DFT results

Calculations on the initial uptake of (cyclopentadienyl)tris(dimethylamido)hafnium after the inhibitor iodoethane (100 Pa; a full layer wherever it stays) on bare Ru(0001) as against amorphous HfO2 with 6.7 × 10¹⁴ OH/cm² (precursor pressure of 10 Pa) with transition-state theory on rev-vdW-DF2//r²SCAN+rVV10 (no better than guessing on published processes) (remark: this method missed its lab check on sticking probabilities; first steps on ideal surfaces, not a film's selectivity; one patch of a glass that a learned potential made; this approach missed its lab check on selectivity; uptake on HfO2 is rough; uptake on Ru(0001) may be too high) yield a log10 of the uptake selectivity for Ru(0001) over HfO2 (ratio of rates) at 150 °C of -10.3, a log10 of the uptake selectivity for Ru(0001) over HfO2 (ratio of rates) at 250 °C of -10.4 and a log10 of the uptake selectivity for Ru(0001) over HfO2 (ratio of rates) at 350 °C of -10.2.